DFT results

According to r²SCAN, VCr7 (I4/mmm, no. 139) has a cell volume per atom of 11.5 A^3/atom.